{"formula": "gaseous CrOCl⁻", "case": "anion of: chlorooxochromium", "xc": "ωB97M-V//ωB97X-D3(BJ)", "spin multiplicity of the ground state": 5}
{"formula": "gaseous IF2⁺", "case": "cation of: iodine difluoride", "xc": "ωB97M-V//ωB97X-D3(BJ)", "spin multiplicity of the ground state": 1}